First-principles data

ωB97M-V/SMD//B3LYP-D4 predicts that the third transition state in the aqueous cleavage of the Si-N bond of SiF3-NH2 (a cluster model of silicon nitride) by water (3 further explicit waters, in pure water, associative path; at this point: 2 H transfers) has a bond order (Wiberg) of the Si–N linkage to the departing fragment of 0.71, a q_IAO(central Si) of 1.97 e and a partial charge on the leaving nitrogen from intrinsic atomic orbital analysis of -1.00 e. ωB97M-V/SMD//B3LYP-D4 gives TS3 (Si–N hydrolysis assisted by H3PO4, Si nitride model cluster Si(OH)3-NH2, aqueous phase) (3 further explicit waters, etchant at 1 mol/L, associative path; at this point: Si-N breaks) a bond order (Wiberg) of the Si–N linkage to the departing fragment of 0.20, a q_IAO(central Si) of 1.90 e and a partial charge on the leaving nitrogen from intrinsic atomic orbital analysis of -0.82 e. ωB97M-V/SMD//B3LYP-D4 gives the third intermediate in the aqueous cleavage of the Si-N bond of Si(NH2)2F-NHSiH3 (a cluster model of silicon nitride) by water (6 further explicit waters, in pure water, associative path; at this point: adduct) a bond order (Wiberg) of the Si–N linkage to the departing fragment of 0.77, a q_IAO(central Si) of 1.80 e, a partial charge on the leaving nitrogen from intrinsic atomic orbital analysis of -1.18 e and a Si-O WBO (newly formed bond) of 0.67. ωB97M-V/SMD//B3LYP-D4 predicts that the second transition state in the aqueous cleavage of the Si-N bond of Si(NH2)2(OH)-NHSiH3 (a cluster model of silicon nitride) by F⁻ (3 further explicit waters, etchant at 1 mol/L, associative path; at this point: H transfer) has a bond order (Wiberg) of the Si–N linkage to the departing fragment of 0.47, a q_IAO(central Si) of 1.79 e and a partial charge on the leaving nitrogen from intrinsic atomic orbital analysis of -1.03 e. ωB97M-V/SMD//B3LYP-D4 predicts that the second transition state in the aqueous cleavage of the Si-N bond of Si(OH)2-NH in the ring Si(OH)2NH(SiH2NH)3 (a cluster model of silicon nitride) by acid hydrolysis with H3O⁺ (3 further explicit waters, etchant at 1 mol/L, associative path; at this point: H transfer) has a bond order (Wiberg) of the Si–N linkage to the departing fragment of 0.42, a q_IAO(central Si) of 1.81 e and a partial charge on the leaving nitrogen from intrinsic atomic orbital analysis of -0.94 e. ωB97M-V/SMD//B3LYP-D4 gives the third transition state in the aqueous cleavage of the Si-N bond of Si(NHSiH3)2F-NHSiH3 (a cluster model of silicon nitride) by water (helped by H2PO4⁻) (3 further explicit waters, etchant at 1 mol/L, associative path; at this point: H transfer) a bond order (Wiberg) of the Si–N linkage to the departing fragment of 0.72, a q_IAO(central Si) of 1.76 e and a partial charge on the leaving nitrogen from intrinsic atomic orbital analysis of -1.14 e. ωB97M-V/SMD//B3LYP-D4 predicts that the first transition state in the aqueous cleavage of the Si-N bond of Si(OH)3-N(SiH3)2 (a cluster model of silicon nitride) by H3PO4 with H3O⁺ (3 further explicit waters, etchant at 1 mol/L, its parts already together, associative path; at this point: Si-O forms) has a bond order (Wiberg) of the Si–N linkage to the departing fragment of 0.51, a q_IAO(central Si) of 1.87 e, a partial charge on the leaving nitrogen from intrinsic atomic orbital analysis of -1.09 e and a Wiberg bond order (WBO) of the forming silicon–oxygen bond of 0.15. ωB97M-V/SMD//B3LYP-D4 gives the second intermediate (IM2) in the aqueous-phase, HF-promoted hydrolysis of the Si-N bond of silicon nitride modeled as the cluster Si(NH2)3-NHSiH3 (3 further explicit waters, etchant at 1 mol/L, associative path; at this point: adduct) a bond order (Wiberg) of the Si–N linkage to the departing fragment of 0.72, a q_IAO(central Si) of 1.72 e, a partial charge on the leaving nitrogen from intrinsic atomic orbital analysis of -1.19 e and a Si-O WBO (newly formed bond) of 0.53. ωB97M-V/SMD//B3LYP-D4 predicts that the second intermediate formed during Si–N scission of Si(NH2)2F-NHSiH3 (Si3N4 cluster model) by aqueous H3PO4 (6 further explicit waters, etchant at 1 mol/L, associative path; at this point: adduct) has a bond order (Wiberg) of the Si–N linkage to the departing fragment of 0.82, a q_IAO(central Si) of 1.85 e, a partial charge on the leaving nitrogen from intrinsic atomic orbital analysis of -1.19 e and a Si-O WBO (newly formed bond) of 0.66. ωB97M-V/SMD//B3LYP-D4 gives TS1 for Si–N bond cleavage in Si(NH2)3–NH2 (silicon nitride cluster model) by NH2O⁻ in water (3 further explicit waters, etchant at 1 mol/L, associative path; at this point: Si-O forms) a bond order (Wiberg) of the Si–N linkage to the departing fragment of 0.80, a q_IAO(central Si) of 1.71 e, a partial charge on the leaving nitrogen from intrinsic atomic orbital analysis of -1.04 e and a Wiberg bond order (WBO) of the forming silicon–oxygen bond of 0.14. ωB97M-V/SMD//B3LYP-D4 predicts that the third intermediate in the aqueous cleavage of the Si-N bond of Si(NH2)3-NHSiH3 (a cluster model of silicon nitride) by HF with HCl (3 further explicit waters, etchant at 1 mol/L, its parts already together, associative path; at this point: adduct) has a bond order (Wiberg) of the Si–N linkage to the departing fragment of 0.67, a q_IAO(central Si) of 1.78 e and a partial charge on the leaving nitrogen from intrinsic atomic orbital analysis of -1.19 e. ωB97M-V/SMD//B3LYP-D4 predicts that the first transition state in the aqueous cleavage of the Si-N bond of Si(OH)3-NH2 (a cluster model of silicon nitride) by water (1 further explicit water, in pure water, associative path; at this point: Si-O forms and 2 H transfers) has a bond order (Wiberg) of the Si–N linkage to the departing fragment of 0.45, a q_IAO(central Si) of 1.85 e, a partial charge on the leaving nitrogen from intrinsic atomic orbital analysis of -0.77 e and a Wiberg bond order (WBO) of the forming silicon–oxygen bond of 0.34. ωB97M-V/SMD//B3LYP-D4 predicts that the third transition state in the aqueous cleavage of the Si-N bond of Si(NH2)F2-NH2 (a cluster model of silicon nitride) by F⁻ (3 further explicit waters, etchant at 1 mol/L, associative path; at this point: 2 H transfers) has a bond order (Wiberg) of the Si–N linkage to the departing fragment of 0.63, a q_IAO(central Si) of 1.88 e and a partial charge on the leaving nitrogen from intrinsic atomic orbital analysis of -0.95 e. ωB97M-V/SMD//B3LYP-D4 predicts that the first transition state in the aqueous cleavage of the Si-N bond of SiF-NH at a corner of the cage Si4(NH)6, whose other corners bear H (a cluster model of silicon nitride) by HF (3 further explicit waters, etchant at 1 mol/L, associative path; at this point: Si-F forms) has a bond order (Wiberg) of the Si–N linkage to the departing fragment of 0.76, a q_IAO(central Si) of 1.84 e, a partial charge on the leaving nitrogen from intrinsic atomic orbital analysis of -1.21 e and a Wiberg bond order (WBO) of the forming silicon–fluorine bond of 0.16. ωB97M-V/SMD//B3LYP-D4 predicts that the fourth intermediate in the aqueous cleavage of the Si-N bond of Si(NH2)3-NHSi(CH3)3 (a cluster model of SiCN) by acid hydrolysis with H3O⁺ (3 further explicit waters, etchant at 1 mol/L, associative path; at this point: adduct) has a bond order (Wiberg) of the Si–N linkage to the departing fragment of 0.55, a q_IAO(central Si) of 1.75 e, a partial charge on the leaving nitrogen from intrinsic atomic orbital analysis of -0.95 e and a Si-O WBO (newly formed bond) of 0.80. ωB97M-V/SMD//B3LYP-D4 predicts that the fourth intermediate in the aqueous cleavage of the Si-N bond of Si(NH2)F2-NHSiH3 (a cluster model of silicon nitride) by acid hydrolysis with H3O⁺ (3 further explicit waters, etchant at 1 mol/L, associative path; at this point: adduct) has a bond order (Wiberg) of the Si–N linkage to the departing fragment of 0.46, a q_IAO(central Si) of 1.90 e and a partial charge on the leaving nitrogen from intrinsic atomic orbital analysis of -0.93 e. ωB97M-V/SMD//B3LYP-D4 predicts that the third transition state in the aqueous cleavage of the Si-N bond of Si(NHSiH3)2(OH)-NHSiH3 (a cluster model of silicon nitride) by F⁻ (3 further explicit waters, etchant at 1 mol/L, associative path; at this point: Si-N breaks and H transfer) has a bond order (Wiberg) of the Si–N linkage to the departing fragment of 0.31, a q_IAO(central Si) of 1.77 e and a partial charge on the leaving nitrogen from intrinsic atomic orbital analysis of -0.95 e. ωB97M-V/SMD//B3LYP-D4 gives the first transition state in the aqueous cleavage of the Si-N bond of SiF-NH at a corner of the cage Si4(NH)6, whose other corners bear H (a cluster model of silicon nitride) by F⁻ (3 further explicit waters, etchant at 1 mol/L, associative path; at this point: Si-F forms) a bond order (Wiberg) of the Si–N linkage to the departing fragment of 0.73, a q_IAO(central Si) of 1.82 e, a partial charge on the leaving nitrogen from intrinsic atomic orbital analysis of -1.17 e and a Wiberg bond order (WBO) of the forming silicon–fluorine bond of 0.15. ωB97M-V/SMD//B3LYP-D4 predicts that the fourth intermediate in the aqueous cleavage of the Si-N bond of Si(NHSiH3)(NH2)2-NHSiH3 (a cluster model of silicon nitride) by HF with H3O⁺ (3 further explicit waters, etchant at 1 mol/L, its parts already together, associative path; at this point: adduct) has a bond order (Wiberg) of the Si–N linkage to the departing fragment of 0.44, a q_IAO(central Si) of 1.77 e and a partial charge on the leaving nitrogen from intrinsic atomic orbital analysis of -0.93 e. ωB97M-V/SMD//B3LYP-D4 predicts that the intermediate in the aqueous cleavage of the Si-N bond of Si(OH)3-NH2 (a cluster model of silicon nitride) by H3PO4 (4 further explicit waters, etchant at 1 mol/L, associative path; at this point: adduct) has a bond order (Wiberg) of the Si–N linkage to the departing fragment of 0.43, a q_IAO(central Si) of 1.86 e and a partial charge on the leaving nitrogen from intrinsic atomic orbital analysis of -0.77 e. ωB97M-V/SMD//B3LYP-D4 gives TS1 of Si(NHSiH3)2F-NHSiH3 + H2O (silicon nitride cluster model, Si–N cleavage, NH3-assisted, aq.) (3 further explicit waters, etchant at 1 mol/L, associative path; at this point: Si-O forms and H transfer) a bond order (Wiberg) of the Si–N linkage to the departing fragment of 0.78, a q_IAO(central Si) of 1.81 e, a partial charge on the leaving nitrogen from intrinsic atomic orbital analysis of -1.19 e and a Wiberg bond order (WBO) of the forming silicon–oxygen bond of 0.13. ωB97M-V/SMD//B3LYP-D4 predicts that the transition state in the aqueous cleavage of the Si-N bond of Si(NH2)3-NH2 (a cluster model of silicon nitride) by HCl (3 further explicit waters, etchant at 1 mol/L, its parts already together, direct path with no adduct; at this point: Si-Cl forms and Si-N breaks) has a bond order (Wiberg) of the Si–N linkage to the departing fragment of 0.10, a q_IAO(central Si) of 1.63 e, a partial charge on the leaving nitrogen from intrinsic atomic orbital analysis of -0.84 e and a Wiberg bond order (WBO) of the forming silicon–chlorine bond of 0.72. ωB97M-V/SMD//B3LYP-D4 predicts that the first intermediate in the aqueous cleavage of the Si-N bond of Si(NH2)3-NHCH3 (a cluster model of SiCN) by OH⁻ (3 further explicit waters, etchant at 1 mol/L, associative path; at this point: adduct) has a bond order (Wiberg) of the Si–N linkage to the departing fragment of 0.54, a q_IAO(central Si) of 1.69 e, a partial charge on the leaving nitrogen from intrinsic atomic orbital analysis of -0.80 e and a Si-O WBO (newly formed bond) of 0.51. ωB97M-V/SMD//B3LYP-D4 gives intermediate INT1 of aqueous-phase Si–N bond scission by OH⁻ in the Si3N4 model cluster Si(NHSiH3)F2-NHSiH3 (3 further explicit waters, etchant at 1 mol/L, associative path; at this point: adduct) a bond order (Wiberg) of the Si–N linkage to the departing fragment of 0.70, a q_IAO(central Si) of 1.85 e, a partial charge on the leaving nitrogen from intrinsic atomic orbital analysis of -1.18 e and a Si-O WBO (newly formed bond) of 0.66.